{"compound": "RuCoVSi6", "space_group": "P3m1, trigonal", "method": "r²SCAN", "remark": "doubtful: it includes the strain energy of another functional's geometry", "formation energy [eV/atom]": -0.2}
{"compound": "MnPtNi6", "space_group": "Fm-3m", "method": "SevenNet-0 (machine-learned potential)", "formation energy [eV/atom]": -0.1}
{"compound": "Ta3Ti2C3Si2", "space_group": "R3m, rhombohedral", "method": "r²SCAN", "remark": "doubtful: it includes the strain energy of another functional's geometry", "formation energy [eV/atom]": -0.6}
{"compound": "ordered PtGe0.25Si0.75", "space_group": "R3m, rhombohedral", "method": "r²SCAN", "remark": "doubtful: it includes the strain energy of another functional's geometry", "formation energy [eV/atom]": -0.5}